r²SCAN gives Li3La3Bi4 (space group I-43d) a volume per atom of 27.0 A^3/atom.